At the LDA level, ordered WS1.5Se0.5 [P3m1, #156] (remark: doubtful) shows an electron effective mass m* of 0.46 m₀.

At the PET-OMAD-S+D3(BJ) (machine-learned potential) level, RbBaI3 [Pnma, #62] shows a bulk elastic modulus of 15 GPa.

At the LAK level, GeYInSe4 [I-4m2] (remark: doubtful: it includes the strain energy of another functional's geometry) shows a ΔEf of -0.83 eV per atom.

At the r2SCAN level, SrCo3Sn4O12 [Im-3, #204] shows a magnetic moment of 0.15 μ_B/atom.